Computed values

Q: What does r²SCAN give for Cu(BF4)F (P21/c)?
A: The formation energy is -2.51 eV per atom.

Task: estimate the r2SCANh result for LaSiN₂F (C222₁).
Answer: formation energy -2.17 eV per atom

Q: What does r²SCAN give for L12 TiIr₃ (Pm3̄m)?
A: The formation energy is -0.79 eV per atom.

Task: estimate the GGA-PBEsol result for BePtS2 (P42/mmc).
Answer: formation energy -0.73 eV per atom

Q: What does HSE give for cubic pyrochlore Bi₂Ti₂O₇?
A: The formation energy is -2.22 eV per atom.

Task: estimate the r2SCAN+rVV10 result for CaHgSiS₄ (Ama2).
Answer: formation energy -1.10 eV per atom

Task: estimate the r²SCAN result for Co₅CdIn₁₀ (P2/m).
Answer: formation energy 0.03 eV per atom

Q: What does r2SCAN+U give for Cs₂FeO₄ (Pnma)?
A: The formation energy is -1.42 eV per atom.

Task: estimate the r²SCAN result for Ba₂Pd₃O₈ (R3̄m).
Answer: formation energy -1.29 eV per atom

Task: estimate the r2SCAN+rVV10 result for BaZn₂Se₃ (Pmn2₁).
Answer: formation energy -1.22 eV per atom

Task: estimate the r²SCAN result for Be₈Si₃ (Ibam).
Answer: formation energy 0.37 eV per atom

Task: estimate the r2SCAN+rVV10 result for Cs2In2Sb2I (I4/mmm).
Answer: formation energy -0.79 eV per atom

Q: What does r²SCAN give for NiSc₄N₃ (P4/nmm)?
A: The formation energy is -1.69 eV per atom.

Task: estimate the HSE result for Cu₄TiSe₄ (P4̄3m).
Answer: formation energy -0.65 eV per atom

Q: What does HSE give for Ba3Cu2Sn2Se8 (Fdd2)?
A: The formation energy is -1.19 eV per atom.

Task: estimate the r²SCAN result for LaAg₆Zn₂In₄ (Ibam).
Answer: formation energy -0.19 eV per atom

Q: What does r2SCAN+U give for CoBO₃ (R3̄c)?
A: The formation energy is -1.88 eV per atom.

Q: What does GGA-PBEsol give for W₄B₃ (Imm2)?
A: The formation energy is -0.35 eV per atom.

Task: estimate the r²SCAN result for Lu₅Y₅Ni₄Pt₄Cu₂Pb₂Sb₈ (I4̄).
Answer: formation energy -1.00 eV per atom

Measurements on Na2S3 (phase not stated) find a formation enthalpy of -103.4 kcal/mol (298 K).
Task: estimate the r2SCAN+rVV10 result for Na₂S₃ (C2/c).
Answer: formation energy -0.81 eV per atom

Task: estimate the r2SCAN+rVV10 result for Ag4S5 (P3m1) (no spin).
Answer: formation energy 0.25 eV per atom

In the lab, GeO2 (phase not stated) shows a formation enthalpy of -536.8 kJ/mol (298 K).
Q: What does HSE give for GeO₂ (P6̄2c)?
A: The formation energy is -1.65 eV per atom.

Q: What does r²SCAN give for CsTaW₂N₆ (I4₁/a)?
A: The formation energy is -0.71 eV per atom.

Task: estimate the r2SCAN+rVV10 result for Al₃Si₁₀P₃ (Pmm2).
Answer: formation energy -0.23 eV per atom

Task: estimate the r²SCAN result for K₃H₂ (P3̄m1).
Answer: formation energy -0.18 eV per atom

Task: estimate the SCAN result for Pb₆ZrO₈ (P2₁/c).
Answer: formation energy -1.61 eV per atom

Q: What does r²SCAN give for Hf4IrPt3Sn4 (P-43m)?
A: The formation energy is -1.02 eV per atom.

Task: estimate the r²SCAN result for BaSm₂PdO₅ (Pnma).
Answer: formation energy -2.88 eV per atom

In experiments on CdSiO3 (phase not stated), the formation enthalpy is -1189 kJ/mol (298 K).
Q: What does r²SCAN give for CdSiO3 (C2/c)?
A: The formation energy is -2.34 eV per atom.

When Ni3Sb (δ, Pmmn) is measured, the formation enthalpy is -75.3 kJ/mol.
Q: What does r²SCAN give for Ni3Sb (I4/mmm)?
A: The formation energy is -0.09 eV per atom.

Task: estimate the r²SCAN result for Ca₄ZrTiNb₂O₁₂ (P1̄).
Answer: formation energy -3.29 eV per atom

Q: What does r2SCAN+rVV10 give for Ga₇AsN₈ (Cmc2₁)?
A: The formation energy is -0.56 eV per atom.